{"formula": "In₂TaTi₃", "sg": "P4/mmm, no. 123", "case": "(110) slab, 4.6 Å film", "xc": "PBEsol", "E_vac − E_F [eV]": 4.29}
{"formula": "L12 Fe₃Ge", "case": "tantalum dopant on a germanium site (Ta_Ge), 1 in 8", "xc": "r²SCAN", "a-axis lattice constant [Å]": 3.671, "average bond length at the dopant site (12 nearest neighbors) [Å]": 2.650, "volume change per atom [%]": 0.450}
{"formula": "Al₄CuCoRu₂", "case": "(110)-cut slab, about 8 Å thick, with Ir for the outermost Al", "xc": "r²SCAN", "net magnetic moment μ [μB per atom]": 0.17}
{"formula": "titanium dioxide-II", "sg": "Pbcn, no. 60", "case": "germanium dopant on a titanium site (Ge_Ti), 1 in 8", "xc": "PBEsol", "substitutional energy [eV]": 4.34}
{"formula": "TiNb3CN3", "sg": "Pm-3m", "case": "Si substituting for C, 1 in 4", "xc": "r²SCAN", "substitutional energy [eV]": 4.31}
{"formula": "HgMnF6", "sg": "R-3", "case": "neutral F vacancy, 32-atom cell", "xc": "PBEsol+DMFT", "largest local d moment surviving at long times in the paramagnet [μB]": 3.916, "max. d-shell μ_inst [μB]": 3.978}
{"formula": "KLiZnTe2", "sg": "C2/m", "case": "(100) surface, 18.0 Å film", "xc": "PBEsol", "IP [eV]": 4.17}
{"formula": "PtRhScY", "sg": "P4mm, no. 99", "case": "(110) slab, 4.7 Å film", "xc": "r²SCAN", "mean nearest-neighbour distance [Å]": 2.638, "slab thickness between the outermost nuclei [Å]": 2.573, "shortest nearest-neighbor distance [Å]": 2.544}